Computed values

[GGA-PBEsol] AlInO3 in R3m, ε_biax = -2% in the (11-20) plane: lattice constant c = 17.60 Å, density = 5.883 g/cm³, mean distance to the nearest neighbour = 1.914 Å, shortest distance from Al to its first shell of neighbours = 1.855 Å, strain normal to the (11-20) plane = 2.080 %
[DFT-LDA] PbSn3Se2Te2 in I4/mmm (remark: doubtful: the k-mesh, or the interpolation on it, may be too coarse): lattice constant c = 12.20 Å, mean distance to the nearest neighbour = 3.035 Å, shortest distance from Se to its first shell of neighbours = 3.048 Å